At the RPBE//r²SCAN+rVV10 level, the reaction AsCl3(g) → AsCl2* + Cl* (dissociative adsorption) at the two atoms of one dimer (bare Si and bare Si) on H-terminated Si(001)-(2×1) except at the reaction site (2.36 nm² surface cell) (remark: not checked against measurements) shows a reactant adsorption energy (negative if bound) of 0.09 eV and a ΔE_rxn from the separated reactants to the product of -2.06 eV. According to rev-vdW-DF2//r²SCAN+rVV10, the reaction Hf-O-H* + LaCp3 → Hf-O-La(C5H5)2* + CpH (next cycle's ligand exchange; following O-H* + HfCl4 → O-HfCl3* + HCl and then O-HfCl3* + H2O → O-HfCl2(OH)* + HCl and then O-HfCl2(OH)* + H2O → O-HfCl(OH)2* + HCl and then O-HfCl(OH)2* + H2O → O-Hf(OH)3* + HCl; the grafted Hf is bonded to one O and one OH of the surface) on silanol-terminated SiO2(101) in the α-cristobalite structure, αOH = 4.9 OH/nm² (single silanols only) (1.63 nm² surface cell) (remark: not checked against measurements) has a reactant adsorption energy (negative if bound) of -1.29 eV, an E_rxn (separated products vs. separated reactants) of -0.28 eV, a ΔE_rxn from the separated reactants to the separated products, at the most favourable site found of -0.67 eV, an energy of reaction from isolated reactants to adsorbed products, before any product desorbs of -1.24 eV and a desorption energy of the gaseous product of 0.96 eV.